{"compound": "In2Te", "space_group": "C2/m, #12", "system": "(0 0 1) surface, 12.4 Å thin film", "method": "HSE06", "remark": "doubtful: it includes the strain energy of another functional's geometry", "γ_surf [J/m²]": -0.08}
{"compound": "AgAlZr", "space_group": "Cmcm, #63", "system": "(1 0 0) surface, 9.3 Å thin film", "method": "r2SCAN-L", "remark": "doubtful: it includes the strain energy of another functional's geometry", "γ_surf [J/m²]": 1.51}
{"compound": "TiVN", "space_group": "P21/c", "system": "(100) surface, 10.0 Å film", "method": "LDA", "remark": "doubtful: it includes the strain energy of another functional's geometry", "γ_surf [J/m²]": 3.28}
{"compound": "MnTa4", "space_group": "I4/m, #87", "system": "(1 1 0) surface, 10.2 Å thin film", "method": "MACE-MPA-0 (machine-learned potential)", "γ_surf [J/m²]": 2.40}
{"compound": "Ga2Ni5Si", "space_group": "I4/mmm, #139", "system": "(1 0 0) surface, 5.4 Å thin film", "method": "r2SCAN", "γ_surf [J/m²]": 1.76}
{"compound": "GaNb6Pt", "space_group": "I4/mmm, #139", "system": "(1 0 0) surface, 9.5 Å thin film", "method": "PET-MAD-S 1.6 (machine-learned potential)", "γ_surf [J/m²]": 2.17}
{"compound": "AgAu2SrZn2", "space_group": "P-3m1, #164", "system": "(11-20) surface, 6.7 Å thin film", "method": "SevenNet-l3i5 (machine-learned potential)", "γ_surf [J/m²]": 0.59}
{"compound": "IrPdRu", "space_group": "P3m1, #156", "system": "(11-20) surface, 8.1 Å thin film", "method": "rev-vdW-DF2", "remark": "doubtful: it includes the strain energy of another functional's geometry", "γ_surf [J/m²]": 2.89}